TASK gives gallium substituting for indium together with added hydrogen near the amorphous HfO₂/amorphous In₂O₃ interface (3.1 Å deep in a-In₂O₃, measured from interface 1) (remark: one site in one model; a metastable level in HSE06; the glass itself may hold the carrier; involves a charge at which the stack's own anions bond to each other; the same calculation in HSE06 missed its lab check) an Et − Ev (+3/+2), a-In₂O₃ of 1.03 eV.